Calculated properties

reaction ScCp2Cl* → Sc(cyclo[CCHCHCHCH])CpCl* + H* on Al/Sc-terminated Al3Sc(111) precovered with 10.3 Sc per nm², supercell area of 2.03 nm² by harmonic transition-state theory on rev-vdW-DF2 (remark: this method missed its lab check on clean surfaces' barriers; the program warned about an electronic state; an adsorbed state may be short-lived; it may split as it lands; the surface itself rearranges; may be too fast, as any rise to the separated fragments isn't counted) -> log10 of the forward rate coefficient in s⁻¹ at 200 °C 13.0, log10 of the forward rate coefficient in s⁻¹ at 300 °C 13.1, log10 of the forward rate coefficient in s⁻¹ at 400 °C 13.1
4H-carborundum, Cd-for-C substitution (Cd_{C}), 4H, C(h) site, neutral charge state, 2 unpaired electrons, directionally averaged by r2SCAN + T-matrix and Boltzmann transport (remark: this method missed its lab check; leaves out scattering by the defect's spin or reorientation) -> n_defect for a 10% reduction in κL at 300 K 1.7e+18 cm^-3, n_defect for a 50% reduction in κL at 300 K 2.6e+19 cm^-3
Mg/Ta co-doped tetragonal Hf0.5Zr0.5O2 (P42/nmc) with 3.12% Mg and 6.25% Ta on the cation sites, zero pressure, one Zr15Hf14Ta2MgO64 SQS by r2SCAN+rVV10 (remark: the tetragonal cell is distorted, and is tetragonal only on average) -> average volume per cation 33.29 Å³
the reaction CF3CHO* → CF3CO* + H* on Ir(111) precovered with 3.9 N per nm², 1.03 nm² cell by rev-vdW-DF2 (remark: this method missed its lab check on clean surfaces' barriers) -> forward barrier Ea,fwd, referenced to the adsorbed reactant 0.15 eV, reverse Ea relative to isolated adsorbed products 0.63 eV
overall reaction WCl5(g) + (5/2) Al(CH3)3(g) → W(s) + (5/2) Al(CH3)Cl2(g) + (5/2) C2H6(g) by CCSD(T) with measured sublimation enthalpies -> ΔH(298 K) of reaction -7.04 eV
SiF3-CH2SiH3 Si-C bond oxidation by aqueous H2O2, cluster model of SiC or SiCO, with 3 extra water molecules treated explicitly, 1 mol L⁻¹ etchant, oxidation via a multistep mechanism by DLPNO-CCSD(T)/CBS//B3LYP-D4 plus ωB97M-V/SMD solvation (remark: this method missed its lab check; the change with temperature is unreliable) -> log10 of the Eyring rate constant per bond (s⁻¹) at 80 °C and 1 M etchant -7.7
the aqueous cleavage of the Si-H bond of SiH3-H by water (helped by NH3), 3 further explicit waters, etchant at 1 mol/L, associative path by ωB97M-V/SMD//B3LYP-D4 (remark: this method missed its lab check; rough, as its top isn't a saddle) -> gas-phase electronic component of the free-energy barrier at 25 °C 112.4 kJ/mol, continuum solvation correction ΔΔG_solv to the free-energy barrier at 25 °C -55.8 kJ/mol, vibrational zero-point term in the activation Gibbs energy at T = 25 °C -2.0 kJ/mol, finite-temperature enthalpy correction to the Gibbs free energy barrier (without ZPVE) at 25 °C -1.8 kJ/mol, entropic component of the activation free energy (−TΔS, 25 °C) 41.5 kJ/mol
(V_O + H) near the interface of β-Ga2O3(-201) with overlying amorphous SiO2, 1.0 Å inside β-phase Ga2O3 from interface #1 by r2SCAN meta-GGA (remark: one site in one model; a nearby site is lower; a lower state of another sort isn't counted; the passivant doesn't stay bonded at the defect; its depth differs with its charge; not checked against measurements) -> binding energy (positive if bound) relative to a free H atom (Fermi level at mid-gap of β-Ga2O3) 4.18 eV
amorphous In-Ga-Zn oxide (In:Ga:Zn = 5:1:3), Zn atom (bonded to 4 O; 3.64 Å from the defect) at an O vacancy holding two H (charge 0; as two H on metals; the missing O was bonded to 2 In, 1 Ga and 1 Zn; nearest metals Zn at 2.1 Å, Ga at 2.1 Å, In at 2.2 Å, In at 2.3 Å and In at 3.4 Å) by r2SCAN meta-GGA (remark: not checked against measurements; a learned potential made the glass; with the core hole its sign may differ) -> Zn 1s XPS binding energy shift (initial-state approximation) referenced to the mean of all Zn sites in the defect-free film -0.33 eV, Zn 1s binding energy shift in the initial-state approximation, relative to the same atom without the defect -0.10 eV
Cl loss from adsorbed CoCl2 to give CoCl* and Cl* on the Co/Si termination of CoSi(100) after preadsorption of 6.8 CH3/nm², supercell area of 1.17 nm² by RPBE//rev-vdW-DF2 (remark: this method puts whole depositions too far uphill; the layer rearranges into a higher form than its reference, and a lower one may exist) -> surface reaction energy ΔE, each adsorbate in its own cell -0.33 eV
non-crystalline In–Ga–Zn oxide with [In]:[Ga]:[Zn] = 4:2:3, O vacancy with one H 2.8 Å away (charge 0; as H on metal; the missing O was bonded to 2 In and 1 Ga; the metals nearest to the vacant site are Ga at 1.8 Å, Ga at 2.3 Å, In at 2.4 Å, Zn at 2.5 Å and In at 2.9 Å) by HSE06 hybrid DFT (remark: not checked against measurements; a learned potential made the glass; it may ionize in a larger cell) -> excess energy over the mean of the next higher and next lower charge states (positive means never the ground state) 1.92 eV
hydroxylated anatase TiO2(001), with 4.7 terminal OH per nm², reaction O-Ti(NEtMe)3* + H2O → O-Ti(NEtMe)2(OH)* + HNEtMe (co-reactant's ligand exchange; following O-H* + Ti(NEtMe)4 → O-Ti(NEtMe)3* + HNEtMe; the grafted Ti is bonded to one O of the surface), 1.28 nm² cell by rev-vdW-DF2//r2SCAN+rVV10 (remark: r2SCAN+rVV10 missed its lab check on barriers; a barrierless path may exist; a higher saddle may lie on the way; the saddle covers only a later part of the step; the starting surface has a lower form) -> activation barrier from the start of the path 0.01 eV, apparent activation energy (TS relative to the separated reactants) -0.72 eV, overall kinetic barrier for reaction and desorption (largest cumulative climb between any state and a later one) 0.38 eV
CuCl (110) surface, ligand transfer Cl* + Hacnac → acnac* + HCl (acnac = 4-iminopent-2-en-2-olate), which hands acnac to a top Cu atom (originally bonded to 3 Cl), 1.60 nm² supercell by r2SCAN+rVV10 (remark: this method missed its lab check on barriers; no saddle was found; other bonds change too; the product has a lower form; the whole slab distorted, so it may not be the real surface) -> intrinsic activation energy (relative to the adsorbed reactant) 2.57 eV
V_O + NH complex near the a-La2O3/a-SiO2 interface, d_int = 0.5 Å (in a-La2O3, from interface #1) by HISS (remark: one site in one model; a nearby site is lower; a lower state of another sort isn't counted; a lower structure may be missing; the passivant doesn't stay bonded at the defect; includes a wider rearrangement of the stack; an unsure charge correction; its depth differs with its charge; not checked against measurements) -> binding energy with respect to a gas-phase NH radical (positive when bound) for EF at the valence band edge of amorphous La2O3 13.03 eV
Si(100)-(2×1), with one OH and one H on each dimer, and every OH on the same side of the row, C atom (in a molecule with no bond to the surface; bonded to 3 H and C) of intact adsorbed SiMe3(OEt), coverage 0.85 per nm² by PBEsol ΔSCF on r2SCAN+rVV10 geometries (remark: not checked against measurements; the surface is metastable, as it has a lower form) -> core-level C 1s binding-energy shift (relative to C bonded to 3 H and C in gaseous SiMe3(OEt)) -0.32 eV
acid hydrolysis of the Si–N bond in the silicon nitride cluster model SiF3-N(SiH3)2 by H3O⁺ in aqueous solution, no further explicit waters, etchant at 1 mol/L, associative path by ωB97M-V/SMD//B3LYP-D4 (remark: this method missed its lab check; with so few waters the barrier may be far off; ωB97M-V's Si-N barriers are far below those from measured etch rates) -> effective activation Gibbs energy at 25 °C (maximum rise above the lowest preceding minimum, reactants included) 93.8 kJ/mol, log10 of the Eyring rate constant per bond (s⁻¹) at 25 °C and 1 M etchant -3.6, log_10 of the per-bond second-order Eyring rate constant (M⁻¹ s⁻¹) at 25 °C in the dilute limit -3.6